Crystal & Space group & System & Method & Result \\
\hline
NaLaTiO$_4$ (sodium lanthanum titanium oxide) & No. 40 & - & r²SCAN & atomic volume 14.3 A^3/atom \\
Cu5Ti2I13 & P1 & - & HSE & theoretical band-gap energy 1.02 eV \\
intermetallic FeCo$_2$Pt & No. 123 & - & r²SCAN & ΔE$_f$ -0.16 eV/atom \\
Ba$_2$ZnAs$_2$ (barium zinc arsenide) & No. 72 & - & HSE & theoretical min. direct gap 1.32 eV \\
Cs$_3$CuRhO$_5$ (cesium copper rhodium oxide) & No. 12 & species: O2 & r²SCAN & decomposition energy per O$_2$ released 2.43 eV per molecule; first-step weight loss due to O$_2$ release 1.2 % \\
W$_2$Be$_3$Si (tungsten beryllium silicide) & No. 194 & - & r²SCAN & ΔE$_f$ -0.29 eV/atom \\
Rb$_9$Te$_{10}$ (rubidium telluride) & No. 10 & - & r2SCAN+rVV10 & ΔE$_f$ -0.94 eV/atom \\
Rb$_2$SeBr$_6$ & No. 225 & start: r²SCAN & G0W0@r2SCAN & lowest direct E$_g$^QP (G0W0 from r2SCAN) 3.34 eV; minimum direct gap minus fundamental gap from G0W0 on top of r2SCAN 0.35 eV \\